Calculated properties

Within TASK, Ga on Al's site near the interface of amorphous Al2O3 on amorphous InGaZnO4 (1.8 Å into the amorphous Al2O3 from interface 1, at a site bonded to 4 O) (remark: one site in one model; shallow levels aren't counted) is found to have a stable charge across the gap of amorphous InGaZnO4 of 0.00 e.
An O atom (neighbours In at 2.16 Å (which has 4 O), Zn at 2.16 Å (5 O), In at 2.17 Å (5 O), In at 2.37 Å (6 O); 2.69 Å from the defect) at an O vacancy holding one H (charge +1; as H on metal; the missing O was bonded to 3 In and 1 Zn; nearest metals Zn at 1.9 Å, In at 2.0 Å, In at 2.4 Å, In at 2.4 Å and Ga at 3.5 Å) in amorphous form of InGaZnO₄ was studied in LAK ΔSCF on r2SCAN geometries (remark: not checked against measurements; a learned potential made the glass; without the cell's charged background, about 0.2 eV higher per unit of positive charge), where its core-level O 1s binding-energy shift (relative to its element's mean in the defect-free film) equals 0.18 eV.
a single V atom on unsupported monolayer hexagonal BN with a six-atom ring hole passivated by 6 H, one per rim atom (TS for passing through the sheet) was studied in r2SCAN+rVV10, where its deformation energy of the sheet equals 1.02 eV.
the gas-phase dissociative ionization e⁻ + SiH2(OMe) → SiH2 + OCH3⁺ (rearranged) + 2 e⁻ was studied in ωB97M-V//ωB97X-D3(BJ) (remark: not checked against measurements), where its thermochemical threshold energy at 0 K equals 10.73 eV.
Within a mean-field microkinetic model on optB88-vdW//rev-vdW-DF2 (worse than guessing on published processes), thermal ALD of TiSi2 on Si-terminated C54-TiSi2(111) from Ti(N(CH3)2)4, then SiH3CH3 (doses: 10 Pa for 2 s then 100 Pa for 10 s, with 5 s purges) (remark: this model missed its lab check; growth from the precursor alone may be false; the model has no sink for the precursor's carbon, so any that stays limits growth; saturation is unsure, as dense layers rebuild the surface; no growth of TiSi2, with solid C favoured; that may be false, as this functional puts deposition too far uphill; the precursor alone deposits more if its residues can form a compound; not yet steady) is found to have a net Si growth per cycle (300 °C) of 0.00 atoms/nm² and a net Ti growth per cycle (300 °C) of 0.00 atoms/nm².
Within r2SCAN+rVV10, HO₂ on α-cristobalite SiO₂(101) with 4.9 single silanols per nm² (non-dissociative adsorption, θ = 0.61 nm⁻²) is found to have a shortest hydrogen bond (O-H···O, from the adsorbate's H to the acceptor) of 1.61 Å, a largest change in O-H bond length on adsorption of 0.033 Å and a largest change in O-O bond length on adsorption of -0.008 Å.
Within PBE0-D3(BJ), the gas-phase reaction Ru(CH2CHCH2)2(cod) → Ru(cod) + CH2CHCH2CH2CHCH2 (cod: 1,5-cyclooctadiene) (remark: not checked against measurements) is found to have a reaction enthalpy at 298 K of 265.4 kJ/mol and a reaction entropy at 298 K and 1 bar of 235 J/(mol K).
Within ωB97M-V//ωB97X-D3(BJ), the gas-phase dissociative electron attachment e⁻ + GaMe2(OiPr) → GaMe(OiPr) + CH3⁻ (remark: not checked against measurements) is found to have a thermochemical threshold energy at 0 K of 3.16 eV.
Lithium incorporated on the indium sublattice in bixbyite indium oxide (at the 24d position, 6 × O at ⟨d⟩ = 2.19 Å) was studied in r2SCAN meta-GGA, where its unpaired electrons (charge 0) equals 0.0, its unpaired electrons (charge -1) equals 1 and its unpaired electrons (charge -2) equals 0.0.
The band of the bend of CH bonded to two C and Ru (mixed with the C-C stretch of CH bonded to two C and Ru; the 3rd highest in wavenumber of 6 such; 2 modes per cell) at the reacting site after the step Si-H* + RuCp2 → Si-Ru(C5H5)* + CpH on Si(100)-(2×1), with one H on each dimer atom (1.2 nm² cell) was studied in DFT (PBEsol) (remark: the product may have lower forms), where its harmonic wavenumber (intensity-weighted mean) equals 1031 cm-1.
the reaction of GeCl₄ with SiH₄ to form GeCl₃SiH₃ and HCl in the gas phase was studied in ωB97X-D3(BJ), where its activation entropy at 298 K and 1 bar (from separated reactants, singlet path) equals -124.4 J/(mol K) and its zero-point contribution to the activation enthalpy (from separated reactants, singlet path) equals -2.2 kJ/mol.
Within optB88-vdW//r2SCAN+rVV10, the reaction PhSH → SPh* + H* (by S-H scission; PhSH = benzenethiol) on bare Ru(0001) (1.01 nm² cell) (remark: not checked against measurements) is found to have a reaction energy (from the separated reactants to the adsorbed products, with the surface annealed) of -4.16 eV.